Computed values

crystal	symmetry	system	measured	theory	result
rock-salt InN	-	-	InN (hexagonal, P63mc): density 6.88 g/cm³ (298 K)	r2SCAN	ρ_calc 8.482 g/cm³; mean separation ⟨d⟩ between indium and its 6 closest neighbors 2.328 angstrom
HfFeNiSi2	I-4m2	-2.4% uniaxial strain along [001], other dimensions held	-	r2SCAN	wavenumber of the lowest-lying optical phonon at the Brillouin zone centre (negative if imaginary) 143.0 1/cm